crystal & space group & case & functional & strain component in the direction normal to (0001) [%] \\
\hline
rhombohedral ordered Sc$_{0.25}$In$_{0.5}$Al$_{0.25}$N & R$\bar{3}$m, rhombohedral & under biaxial strain of +2.4% in the (0001) plane & DFT-PBEsol & -1.147 \\
Rb2TeO3 & P321 & +1.5% biaxial strain in the (0001) plane & DFT-HSE06 & -0.872 \\
Ba3Sb2O8 & R-3m & +2.4% biaxial strain in the (0001) plane & DFT-HSE06 & -1.483 \\
Ga2Se2Te & R-3m & +1% biaxial strain in the (0001) plane & r2SCAN+rVV10 & -0.893 \\